crystal	space group	lab value	method	result
Y₈B₉F₈	Amm2, #38	-	r²SCAN+rVV10	mass per unit volume 4.81 g/cm³; decomposition energy (negative if stable) 42 meV atom⁻¹; crystal binding energy relative to isolated atoms 6.19 eV per atom; total density of states (TDOS) at E_F 0.21 per eV per atom
CaOs₂Al₂B	P4/mmm, #123	-	r²SCAN+rVV10	mass per unit volume 8.29 g/cm³; decomposition energy (negative if stable) 39 meV atom⁻¹; crystal binding energy relative to isolated atoms 5.94 eV per atom; total density of states (TDOS) at E_F 0.41 per eV per atom
Na₅LaW₄O₁₆	I4₁/a, #88	-	r²SCAN	mass per unit volume 5.47 g/cm³; decomposition energy (negative if stable) 28 meV atom⁻¹; crystal binding energy relative to isolated atoms 5.83 eV per atom
Li4SrN2	Pmmm	-	r²SCAN	mass per unit volume 2.45 g/cm³; decomposition energy (negative if stable) 10 meV atom⁻¹; crystal binding energy relative to isolated atoms 3.05 eV per atom
PdPt₂Ga₆	P-3m1, #164	-	GGA-PBEsol	mass per unit volume 9.80 g/cm³; total density of states (TDOS) at E_F 0.37 per eV per atom
SrSc₂Te₄	P2/c, #13	-	r²SCAN+rVV10	mass per unit volume 4.88 g/cm³; crystal binding energy relative to isolated atoms 4.51 eV per atom
CsCl-type LiAg	Pm-3m, #221	density 5.99 g/cm³ (CsCl type)	r²SCAN	mass per unit volume 6.14 g/cm³; decomposition energy (negative if stable) 11 meV atom⁻¹; crystal binding energy relative to isolated atoms 2.38 eV per atom; total density of states (TDOS) at E_F 0.28 per eV per atom
Li₃Ca₄IrN₄	Pmmm, #47	-	r²SCAN	mass per unit volume 3.78 g/cm³; decomposition energy (negative if stable) 13 meV atom⁻¹; crystal binding energy relative to isolated atoms 4.04 eV per atom; total density of states (TDOS) at E_F 0.06 per eV per atom
Bi₂Te₃	P-3m1, #164	Bi2Te3 (R-3m): cohesive energy 2.34 eV per atom (heats of formation); Bi2Te3 (hexagonal, R-3m): density 7.74 g/cm³ (298 K)	r²SCAN+rVV10	mass per unit volume 7.46 g/cm³; decomposition energy (negative if stable) -59 meV atom⁻¹; crystal binding energy relative to isolated atoms 2.79 eV per atom
Na₂PdS₂	Immm, #71	-	r²SCAN+rVV10	mass per unit volume 3.72 g/cm³; decomposition energy (negative if stable) 12 meV atom⁻¹; crystal binding energy relative to isolated atoms 3.55 eV per atom
Mg2PdIn2	P4mm	-	r²SCAN	mass per unit volume 6.23 g/cm³; decomposition energy (negative if stable) 49 meV atom⁻¹; crystal binding energy relative to isolated atoms 2.81 eV per atom; total density of states (TDOS) at E_F 0.36 per eV per atom
Ba₂SnCl₆	P-62m, #189	-	r²SCAN+rVV10	mass per unit volume 4.16 g/cm³; crystal binding energy relative to isolated atoms 4.16 eV per atom
ZrCd₃	Pm-3m, #221	-	r²SCAN	mass per unit volume 8.42 g/cm³; decomposition energy (negative if stable) -19 meV atom⁻¹; crystal binding energy relative to isolated atoms 2.36 eV per atom; total density of states (TDOS) at E_F 0.73 per eV per atom
Ca₄PdN₃	Amm2, #38	-	r²SCAN+rVV10	mass per unit volume 3.30 g/cm³; crystal binding energy relative to isolated atoms 4.25 eV per atom; total density of states (TDOS) at E_F 0.153 per eV per atom
RbPt₂B₂	I4/mmm, #139	-	r²SCAN	mass per unit volume 8.33 g/cm³; decomposition energy (negative if stable) 334 meV atom⁻¹; crystal binding energy relative to isolated atoms 4.99 eV per atom; total density of states (TDOS) at E_F 0.54 per eV per atom
ordered InSe₀.₅S₀.₅	C2/c, #15	-	r²SCAN+rVV10	mass per unit volume 5.88 g/cm³; crystal binding energy relative to isolated atoms 3.42 eV per atom
V2AlC MAX phase	P63/mmc	density 4.82 g/cm³ (211 MAX phase, theoretical density from lattice parameters)	r²SCAN	mass per unit volume 4.95 g/cm³; decomposition energy (negative if stable) -43 meV atom⁻¹; crystal binding energy relative to isolated atoms 5.73 eV per atom; total density of states (TDOS) at E_F 0.59 per eV per atom
Y₂ZrO₅	P-1, #2	-	LDA	mass per unit volume 5.62 g/cm³
NaOH	P4/nmm	NaOH (Cmcm): density 2.03 g/cm³, cohesive energy 999.75 kJ/mol, or 3.4539 eV per atom (298 K)	r²SCAN+rVV10	mass per unit volume 2.19 g/cm³; decomposition energy (negative if stable) 31 meV atom⁻¹; crystal binding energy relative to isolated atoms 3.55 eV per atom
ordered LiSr₀.₇₅Ca₀.₂₅As	P6₃mc, #186	-	r²SCAN+rVV10	mass per unit volume 3.84 g/cm³; decomposition energy (negative if stable) 15 meV atom⁻¹; crystal binding energy relative to isolated atoms 3.44 eV per atom
ordered NaZnAs₀.₅P₀.₅	Pmmn, #59	-	r²SCAN	mass per unit volume 3.76 g/cm³; decomposition energy (negative if stable) 2 meV atom⁻¹; crystal binding energy relative to isolated atoms 2.44 eV per atom
GeBrCl	Pmm2, #25	-	optB86b-vdW	mass per unit volume 3.78 g/cm³; decomposition energy (negative if stable) 135 meV atom⁻¹
Sr₂CaNiSi	P-6m2, #187	-	GGA-PBEsol	mass per unit volume 3.14 g/cm³; total density of states (TDOS) at E_F 1.09 per eV per atom
SrGaH₅	P2₁, #4	-	r²SCAN	mass per unit volume 3.66 g/cm³; decomposition energy (negative if stable) 76 meV atom⁻¹; crystal binding energy relative to isolated atoms 2.58 eV per atom
Cs₃K₂ThP₃	C2/m, #12	-	r²SCAN+rVV10	mass per unit volume 3.85 g/cm³; decomposition energy (negative if stable) -8 meV atom⁻¹; crystal binding energy relative to isolated atoms 3.06 eV per atom
Ca₃Rh₂H₉	P-3m1, #164	-	GGA-PBEsol	mass per unit volume 4.03 g/cm³; total density of states (TDOS) at E_F 0.39 per eV per atom
TlSn2Cl5	I4/mcm	-	r²SCAN+rVV10	mass per unit volume 4.73 g/cm³; decomposition energy (negative if stable) -17 meV atom⁻¹; crystal binding energy relative to isolated atoms 3.22 eV per atom
Sc₃CdN	Pm-3m, #221	-	r²SCAN	mass per unit volume 4.91 g/cm³; decomposition energy (negative if stable) -99 meV atom⁻¹; crystal binding energy relative to isolated atoms 4.71 eV per atom; total density of states (TDOS) at E_F 0.16 per eV per atom
chalcopyrite AgInSe₂	I-42d, #122	density 5.81 g/cm³ (chalcopyrite, X-ray), cohesive energy 3.122 eV per atom (mass spectrometry)	r²SCAN+rVV10	mass per unit volume 5.72 g/cm³; decomposition energy (negative if stable) -18 meV atom⁻¹; crystal binding energy relative to isolated atoms 3.30 eV per atom
HgTaS₂	P-6m2, #187	-	LDA	mass per unit volume 9.38 g/cm³; total density of states (TDOS) at E_F 0.49 per eV per atom
TlAgS	Pnma	-	r²SCAN+rVV10	mass per unit volume 8.58 g/cm³; decomposition energy (negative if stable) 3 meV atom⁻¹; crystal binding energy relative to isolated atoms 3.14 eV per atom
Li₂TaVO₆	R3, #146	-	r²SCAN	mass per unit volume 5.71 g/cm³; decomposition energy (negative if stable) 55 meV atom⁻¹; crystal binding energy relative to isolated atoms 5.98 eV per atom